Simulation summary

crystal	space group	system	theory	remark	result
cobalt disilicide	Fm-3m	one extra Pt atom, in a Co site, the original Co pushed off it	RPBE + defect scattering theory	not checked against measurements; less reliable, as a host atom has left its site; probably only metastable against splitting into two defects	dρ_0/dc (c → 0) 9.14 μΩ cm per at.%
TiAl2	Cmmm	nearest-neighbor V_Al–O_i pair, Al vacancy on the 2d site, a < b	LAK + defect scattering theory	not checked against measurements	isotropic average of the dilute-limit defect resistivity per at.% 37.4 μΩ cm per at.%